When SnGeSb2SeTe4 (Cm) is calculated with PET-OMat-S (machine-learned potential), the volume is 32.8 Å³ per atom.